{"formula": "CaNiAs2", "sg": "P21/m", "xc": "r2SCAN", "net spin moment [Bohr magnetons per atom]": 0.0}